{"formula": "face-centered cubic rhodium", "xc": "r2SCAN", "density of states within about 0.2 eV of the Fermi energy [states/eV per atom]": 1.283, "average Fermi velocity [10⁵ m/s]": 6.241}
{"formula": "zirconium nitride (ZrN)", "sg": "#194", "case": "+1% [0001] uniaxial strain, lateral dimensions fixed", "xc": "rev-vdW-DF2", "density of states within about 0.2 eV of the Fermi energy [states/eV per atom]": 0.282, "energy difference ΔE with respect to the unstrained lattice [meV/atom]": 2.051, "σ (uniaxial, tension positive) [GPa]": 5.086}
{"formula": "Fe2PtNi", "sg": "P2/m", "case": "-1.5% uniaxial strain along [010]", "xc": "PBE", "density of states within about 0.2 eV of the Fermi energy [states/eV per atom]": 0.854, "degree of spin polarisation around EF [%]": -54.88, "highest spin moment of any atom [Bohr magnetons]": 2.839, "energy difference ΔE with respect to the unstrained lattice [meV/atom]": 1.948, "σ (uniaxial, tension positive) [GPa]": -3.770}
{"formula": "Ca2GaSb", "sg": "#38", "xc": "PBE+D3(BJ)", "density of states within about 0.2 eV of the Fermi energy [states/eV per atom]": 0.651, "average Fermi velocity [10⁵ m/s]": 3.453}
{"formula": "Co6Pd", "sg": "#12", "case": "ε_biax = -3% in the (100) plane", "xc": "PBE", "density of states within about 0.2 eV of the Fermi energy [states/eV per atom]": 1.040, "degree of spin polarisation around EF [%]": -68.93, "highest spin moment of any atom [Bohr magnetons]": 1.722}
{"formula": "CsCl-type YZn", "xc": "PBEsol", "density of states within about 0.2 eV of the Fermi energy [states/eV per atom]": 1.147, "average Fermi velocity [10⁵ m/s]": 2.931, "Drude plasma energy ħω_p averaged over directions [eV]": 4.162, "bulk resistivity × MFP, directional mean [10⁻¹⁶ Ω m²]": 10.05}
{"formula": "BiPd", "sg": "#166", "xc": "r2SCAN", "density of states within about 0.2 eV of the Fermi energy [states/eV per atom]": 0.436, "average Fermi velocity [10⁵ m/s]": 9.471}
{"formula": "HgCuBr2", "sg": "#115", "xc": "PBE+D4", "density of states within about 0.2 eV of the Fermi energy [states/eV per atom]": 0.608, "average Fermi velocity [10⁵ m/s]": 2.455}
{"formula": "TaAlN", "sg": "#129", "xc": "r2SCAN+rVV10", "density of states within about 0.2 eV of the Fermi energy [states/eV per atom]": 0.358}
{"formula": "Cd2PF", "sg": "#166", "xc": "LDA", "density of states within about 0.2 eV of the Fermi energy [states/eV per atom]": 0.207, "average Fermi velocity [10⁵ m/s]": 4.793}
{"formula": "HfTaNbN3", "sg": "#107", "xc": "LAK", "density of states within about 0.2 eV of the Fermi energy [states/eV per atom]": 0.316}
{"formula": "CuAl3", "sg": "#221", "xc": "PBEsol", "density of states within about 0.2 eV of the Fermi energy [states/eV per atom]": 0.362, "average Fermi velocity [10⁵ m/s]": 12.16}
{"formula": "Ag4Cu3In3", "sg": "#38", "xc": "r2SCAN+D4", "density of states within about 0.2 eV of the Fermi energy [states/eV per atom]": 0.257}
{"formula": "BaCrSb2", "sg": "#139", "case": "+1.5% [001] uniaxial strain, lateral dimensions fixed", "xc": "PBE", "density of states within about 0.2 eV of the Fermi energy [states/eV per atom]": 0.744, "highest spin moment of any atom [Bohr magnetons]": 3.303, "energy difference ΔE with respect to the unstrained lattice [meV/atom]": 1.026, "σ (uniaxial, tension positive) [GPa]": 0.833}
{"formula": "rutile tungsten dioxide", "case": "under 2.5 GPa", "xc": "r2SCAN+rVV10", "density of states within about 0.2 eV of the Fermi energy [states/eV per atom]": 0.223}
{"formula": "alpha-germanium", "xc": "PBEsol+SOC", "density of states within about 0.2 eV of the Fermi energy [states/eV per atom]": 0.021}
{"formula": "NiAs-type PtPb", "case": "(10-10)-plane biaxial strain: +1%, cell clamped out of plane", "xc": "PBE", "density of states within about 0.2 eV of the Fermi energy [states/eV per atom]": 0.533, "average Fermi velocity [10⁵ m/s]": 7.309, "energy difference ΔE with respect to the unstrained lattice [meV/atom]": 2.942, "mean in-plane normal stress in the tension-positive convention [GPa]": 2.031}
{"formula": "HfVSe2Te2", "case": "atomically thin sheet, uniaxial Δa/a0 = -2%, with a the shortest lattice vector", "xc": "PBE", "density of states within about 0.2 eV of the Fermi energy [states/eV per atom]": 0.482, "degree of spin polarisation around EF [%]": 63.16, "highest spin moment of any atom [Bohr magnetons]": 1.406, "energy difference ΔE with respect to the unstrained lattice [meV/atom]": 2.433, "uniaxial membrane stress (negative in compression) [N/m]": -1.008}
{"formula": "Li3Ge", "sg": "#225", "xc": "r2SCAN+D3(BJ)", "density of states within about 0.2 eV of the Fermi energy [states/eV per atom]": 0.312, "average Fermi velocity [10⁵ m/s]": 7.930, "Hill-averaged shear modulus GH [GPa]": 27.33, "Hill-averaged Young's modulus [GPa]": 65.60, "elastic stiffness c11 [GPa]": 51.27, "elastic stiffness c12 [GPa]": 29.01}
{"formula": "CaCuOS", "sg": "#47", "xc": "r2SCAN", "remark": "doubtful", "density of states within about 0.2 eV of the Fermi energy [states/eV per atom]": 0.214}
{"formula": "LiAgCuTe2", "sg": "#12", "xc": "PBEsol", "density of states within about 0.2 eV of the Fermi energy [states/eV per atom]": 0.362}
{"formula": "ErPt5", "sg": "#191", "xc": "PBEsol", "density of states within about 0.2 eV of the Fermi energy [states/eV per atom]": 1.413, "degree of spin polarisation around EF [%]": -53.07, "highest spin moment of any atom [Bohr magnetons]": 2.535}
{"formula": "Nb2CuAl", "sg": "Pmmm", "xc": "LDA", "density of states within about 0.2 eV of the Fermi energy [states/eV per atom]": 0.664}
{"formula": "BaIn4Si3", "sg": "#123", "xc": "PBEsol", "density of states within about 0.2 eV of the Fermi energy [states/eV per atom]": 0.475}